Computed values

| Compound | Space group | System | Method | Remark | Result | measured |
|---|---|---|---|---|---|---|
| BaAg2MgV2O8 | P-3 | - | DFT (r2SCAN) | - | electron density-of-states effective mass 13.40 m0; effective electron mass mn* in the direction of lowest mass 8.22 m0; heaviest principal electron mass 10.01 m0; energy separation to the next conduction band at the CBM 0.08 eV; hole DOS mass 14.17 m0; hole effective mass in the lightest direction 2.08 m0 | - |
| Cs3CoO4 | Fmm2 | - | r2SCAN+U | - | formation energy -1.26 eV atom⁻¹ | - |
| CsYZnSe3 | Cmcm | - | DFT (r2SCAN) | - | frequency of the highest optical mode at q = 0 neglecting LO–TO splitting 238 1/cm | - |
| CaPb2AuO6 | Cmmm | wavelength: 633, thickness: 200 | PBEsol, for the best-conducting or the mean polarisation | - | lowest plasmon energy (best-conducting or mean polarization) 1.25 eV | - |
| GaSn2Br5 | P-1 | - | r2SCAN+rVV10 with independent particles and HSE06's gap, where absorption reaches 1 per μm | by direct transitions alone, 0.17 eV above the indirect gap | absorption onset (α = 1 μm⁻¹) 3.28 eV | - |
| BaPb(BO3)2 | R-3 | - | PBEsol, Reuss's bound at 300 K | - | PBEsol-calculated K_Reuss at 300 K 87 GPa | - |
| Ca2InN | Cmcm | wavelength: 633, thickness: 10 | PBEsol, from the optical spectrum | - | ωp,intra 2.88 eV | - |
| Li3NiNCl | Imm2 | - | phonons alone in PBEsol, at 300 K | - | electron MFP at 300 K 62.3 nm | - |
| NaTaO3 | R3c | - | hybrid DFT (HSE06) | - | calculated Eg (direct) 4.44 eV | NaTaO3 (orthorhombic perovskite, Pnma): band gap = 4.0 eV |
| LiBiTe2 | I41/amd | - | rev-vdW-DF2 | - | average volume per atom 29.8 Å3/atom | - |
| CdSb7As | P3m1 | - | DFT-PBEsol | - | formation energy 0.04 eV atom⁻¹ | - |
| KRu2As2 | I4/mmm | - | DFT-PBEsol | - | resistivity of a square wire of width 8 nm at 300 K 26.9 μΩ-cm | - |
| PdPtBi | I4/mmm | - | DFT-PBE | - | average volume per atom 19.8 Å3/atom | - |
| K2Ti2O5 | C2/m | - | r2SCAN+rVV10 | - | average volume per atom 15.3 Å3/atom | - |
| SrZnSiSe4 | I222 | - | r2SCAN+rVV10 | - | formation energy -1.15 eV atom⁻¹ | - |
| NaSrAg4 | F-43m | - | DFT-PBEsol | - | electron-phonon-coupling-weighted log-average phonon energy 9.4 meV; product λ⟨ω²⟩ of EPC constant and mean square phonon frequency 34 meV² | - |
| Rb3Lu2(PO4)3 | C2/c | - | r2SCAN, of the electrons alone, at long wavelengths | - | refraction index 1.643; birefringence 0.029 | - |
| LuPdGe | P-62m | - | DFT (r2SCAN) | - | width of the spectral range with hyperbolic behavior 0.00 eV; CIELAB chroma 12; CIE 1976 lightness (L*) 78; color coordinate a* -1; yellowness (b*) 12; smallest eigenvalue of the plasma frequency tensor 2.99 eV | - |
| ScBeSi | P-6m2 | - | DFT (r2SCAN) | - | density 3.01 g/cc; E_coh per atom 4.79 eV atom⁻¹; DOS(EF) 0.37 per eV per atom | - |
| Ba2SrNbO5(OH) | P1 | gap: HSE06, wavelength: 1064, thickness: 500 | r2SCAN with independent particles and HSE06's gap | - | spread in the absorption edge across light polarizations 0.21 eV; α(1064 nm) 0.00 per μm; ε∞ (IPA) 3.75; constringence 35.5 | - |
| Ti3Mo2Zn | P-3m1 | - | phonons alone in r2SCAN, at 300 K | - | electron MFP at 300 K 2.9 nm | - |
| PtCu2Au7AlO2 | P3m1 | - | r2SCAN+rVV10 | - | net magnetization 0.00 μB/atom | - |
| LiInSe2 | R-3m | - | r2SCAN+rVV10 | - | calculated Kane energy parameter of the lowest vertical band-to-band transition 0.00 eV; calculated absorption onset relative to the band gap 1.02 eV | - |
| CaC2O2N2 | R-3 | - | hybrid DFT (HSE06) | - | formation energy -1.25 eV atom⁻¹ | - |
| RbSnIBr2 | P4/mbm | - | r2SCAN+rVV10 | - | electron density-of-states effective mass 0.40 m0; effective electron mass mn* in the direction of lowest mass 0.04 m0; heaviest principal electron mass 1.32 m0; energy separation to the next conduction band at the CBM 0.60 eV; hole DOS mass 0.12 m0; hole effective mass in the lightest direction 0.05 m0 | - |
| Sc3ZnO | Pm-3m | - | phonons alone in r2SCAN, at 300 K | - | r2SCAN electron mean free path at 300 K 9.2 nm | - |
| Föppl-structure Li2O2 | - | - | hybrid DFT (HSE06) | - | formation energy -1.43 eV atom⁻¹ | formation enthalpy = -633.9 kJ/mol (hexagonal, 298 K) |
| LiGaH4 | I41/a | - | G0W0 with spin-orbit coupling | - | calculated energy gap 6.12 eV | - |
| DyRhBi | Pnma | - | DFT (r2SCAN) | - | density 11.77 g/cc; E_compound − E_competing phases 26 meV per atom; DOS(EF) 0.47 per eV per atom | - |
| Ti3NbAs2 | Immm | - | DFT (r2SCAN) | - | formation energy -0.88 eV atom⁻¹ | - |
| NaBiP2Se6 | Pc | - | DFT (r2SCAN) | - | average volume per atom 25.8 Å3/atom | - |
| Li4SiS4 | Pnma | - | r2SCAN with independent particles and HSE06's gap, at 589 nm | - | birefringence at 589 nm (if below the direct band gap) 0.043; sub-direct-gap refractive index n(589 nm) 2.06 | - |